{"formula": "isolated neutral Mn–Mo diatomic system", "case": "lowest state found, referenced to the free atoms", "xc": "scalar-relativistic r2SCAN", "remark": "not checked against measurements", "interaction potential at an internuclear distance of 2 Å [eV]": -0.355, "interaction potential at an internuclear distance of 2.2 Å [eV]": -0.691}